DFT results

Q: What does r2SCAN on HSE06 geometries give for Al on Zr's site next to La on Zr's site in monoclinic ZrO2 [P21/c] (charge -1, spin 1/2, about C1 symmetry, nucleus: Zr with 7 O at 2.08 to 2.22 Å, 3.1 Å from the atom with the most spin) (remark: this charge is never the stable one)?
A: The quadrupole interaction constant eQV_zz/h for zirconium-91 is -22.0 MHz and the site spin magnetisation (Voronoi-cell integration) is -0.005 electrons.

Task: estimate the PBEsol on HSE06 geometries result for Hf-site Al paired with Hf-site Ta in ordered Hf0.5Zr0.5O2 [Pc, No. 7] (polar orthorhombic phase, Hf and Zr in alternate (001) planes, charge -1, spin 1/2, about C1 symmetry, nucleus: Zr with 7 O at 2.02 to 2.31 Å, 3.43 Å from the atom with the most spin) (remark: not checked against measurements).
Answer: quadrupole interaction constant eQV_zz/h for zirconium-91 -27.8 MHz